DFT results

crystal	system	functional	remark	net Mo growth per cycle (100 °C) [atoms/nm²]	net Mo growth per cycle (200 °C) [atoms/nm²]	net Mo growth per cycle (300 °C) [atoms/nm²]	net Mo growth per cycle (400 °C) [atoms/nm²]
thermal ALD of Mo on Mo(110) from Mo(N(CH3)2)4, then SiH(CH3)3	doses: 10 Pa for 2 s then 100 Pa for 10 s, with 5 s purges	a mean-field microkinetic model on rev-vdW-DF2 (worse than guessing on published processes)	this model missed its lab check; the model has no sink for the precursor's carbon, so any that stays limits growth; saturation is unsure, as dense layers rebuild the surface; no growth of Mo, with solid C favoured; that may be false, as this functional puts deposition too far uphill	0.00	0.00	0.00	0.00